DFT results

At the optB88-vdW level, a sheet of Hf2PtSe4Te2 [Cm] (1 layer) (remark: doubtful) shows an ionisation energy of 4.9 eV.

According to HSE06, a NaLi₂LaP₂(101̄0) slab [No. 164] (film thickness 11.1 Å) has an ionisation energy of 4.3 eV.

According to N12-SX, a Rb₂HfF₆(112̄0) slab [No. 164] (film thickness 9.1 Å) has an ionisation energy of 9.7 eV.

At the LDA level, a 2D slab of Bi₅SbS₂Te₇ [No. 8] (1-layer-thick film) shows an ionisation energy of 5.6 eV.

According to LDA, a tetragonal zircon BiVO₄(100) slab (film thickness 7.3 Å) has an ionisation energy of 7.6 eV.

At the LDA level, a Cd₃S₂Te(010) slab [No. 44] (film thickness 6.4 Å) shows an ionisation energy of 5.3 eV.

According to PBEsol, a film with its surfaces parallel to the (101̄0) planes of MgCd₂S₃ (approx. thickness: 10 Å, orientation: {211} (parent cubic basis), substitution: Zn for outermost Cd) has an ionisation energy of 5.7 eV.

According to TASK, the (110) surface of FrAt [Pm-3m] (13.2 Å film) has an ionisation energy of 4.9 eV.

According to PBEsol, a Cs₂TlVSe₄(100) slab [No. 121] (film thickness 8.4 Å) has an ionisation energy of 5.3 eV.

At the HISS level, a 2D slab of CoC₄N₂H₈O₄ [No. 12] (1-layer-thick film) shows an ionisation energy of 7.2 eV.

According to r2SCAN, a Ba₂CaAg₂S₄(010) slab [No. 12] (film thickness 8.1 Å) has an ionisation energy of 4.0 eV.

According to HSE12, the (010) surface of PbCd2Se3 [C2/c] (12.3 Å film) has an ionisation energy of 5.3 eV.

At the HSE06 level, a Ba₂MgSeO₆(110) slab [No. 225] (film thickness 8.4 Å) shows an ionisation energy of 6.4 eV.

According to r2SCAN, a Co₂V₂O₇(010) slab [No. 12] (film thickness 12.7 Å) has an ionisation energy of 5.8 eV.

According to LDA, a SrO₃(100) slab [No. 41] (film thickness 11.7 Å) has an ionisation energy of 4.3 eV.

According to LDA, a sheet of CoTeBr [C2/m] (3 layers) has an ionisation energy of 5.1 eV.

At the HSE06 level, an ordered In₀.₄Al₀.₆P₀.₆Sb₀.₄(112̄0) slab [No. 160] (film thickness 4.2 Å) shows an ionisation energy of 5.8 eV.

At the HSE06+D3(BJ) level, a 2D slab of SnTeS₄ [No. 31] (number of layers: 3) shows an ionisation energy of 6.3 eV.

According to HSE06, a sheet of Ge2PtS2Te2 has an ionisation energy of 6.3 eV.

At the PBEsol level, a Fr₂RbNbTe₄(100) slab [No. 121] (film thickness 18.4 Å) (remark: doubtful: the cells may differ in a second way, such as a distortion that only some of them made, so their differences needn't come from the stated change) shows an ionisation energy of 4.8 eV.

At the HISS level, a Tl₂Pb₂Se₃(110) slab [No. 12] (film thickness 8.2 Å) shows an ionisation energy of 5.1 eV.

According to r2SCAN, a 2D slab of BiSbSTe₂ has an ionisation energy of 5.4 eV.

At the N12-SX level, a RbNbCl₆(112̄0) slab [No. 148] (film thickness 14.1 Å) shows an ionisation energy of 8.3 eV.

According to WC, a TlI₃(001) slab [No. 62] (film thickness 9.6 Å) has an ionisation energy of 5.9 eV.